First-principles data

Al2Cu7O10 (P-1, triclinic) by r2SCAN+U+rVV10 => shear modulus 41 GPa, Young's modulus 110 GPa
Ta2Zr3Li2C4N2 (R-3m, rhombohedral) by DFT-r2SCAN => volume 11.2 Å³/atom